Computed values

The complex formed by Hf at the In position and Hf at the In position in indium gallium zinc oxide (space group #10) (Ga and Zn ordered in rows, charge +2, on the In site with 6 O at 2.17 to 2.23 Å, atom: Hf with 7 O at 2.08 to 2.30 Å, part of the defect) was studied in r²SCAN, where its ground-state Bader charge of Hf equals 2.66 e.